Calculated properties

Within SCAN, GaInNAs (No. 160) (remark: doubtful: it includes the strain energy of another functional's geometry) is found to have a heat of formation of -0.15 eV atom⁻¹.
Within HSE06@PBE, Al₃InNAs₃ (No. 8) is found to have a computed energy band gap of 1.11 eV.